Experiment gives ZrSiO4 (I41/amd) a thermal conductivity of 5.02 W/(m K) (zircon, ceramic, 298 K). Boltzmann equation in r2SCAN predicts that zircon-type ZrSiO₄ has a fractional contribution of intermode tunnelling to κ_ph at T = 300 K from the phonon Boltzmann equation in r2SCAN of 1.67 %, a κ_L,max/κ_L,min at 300 K (r2SCAN, BTE) of 1.19, a r2SCAN BTE phonon thermal conductivity κ_ph in the direction of poorest heat conduction at 300 K of 20.21 W/(m·K), a ⟨Γ/ω⟩ (phonon BTE, r2SCAN, 300 K) of 0.89 %, a BTE-calculated mean phonon thermal conductivity κ_ph at 300 K using the r²SCAN functional of 21.50 W/(m·K) and a direction-averaged κ_L (r2SCAN, 300 K, 20 nm grains) of 7.41 W/(m·K).

r2SCAN+rVV10 predicts that Zr₄Co₂In₅ [P2/m, No. 10] has a maximum on-site magnetic moment of 1.05 Bohr magnetons, a μ_0M_s of 0.00 T, a magnitude of the spin polarisation P at the Fermi energy of 0.00 % and an energy of the lowest non-ferromagnetic order relative to the ferromagnetic state of -34 meV per magnetic atom.

r2SCAN gives the (110) surface of Ga2GeO5 [Pnnm] a specific surface energy of 0.64 J/m2.

ensemble Monte Carlo (on r2SCAN's valleys corrected by HSE06) predicts that CaHg₂Se₂S [Cmc2₁, No. 36] has an electron v_avg from x = 0 to 50 nm under an applied field of 100 kV/cm of 2.16 10⁷ cm/s and an electron drift velocity under an applied field of 100 kV/cm of 0.99 10⁷ cm/s.

r2SCAN+rVV10 gives ordered AlSb₀.₇₅As₀.₂₅ [P4̄3m, No. 215] a net magnetic moment μ of 0.00 μ_B/atom.

r2SCAN+rVV10 gives monoclinic GeAs a formation energy of -0.06 eV atom⁻¹.

HSE06 gives AgCuAl₂Te₄ [I4̄, No. 82] a calculated bandgap energy of 2.13 eV.

r2SCAN gives Y8InSe4 [I4/m] a V/N of 27.5 Å³ per atom.